DFT results

Q: What does r2SCAN give for calcite-type AlBO3 (R-3c)?
A: The cv at 298 K is 0.803 J g⁻¹ K⁻¹.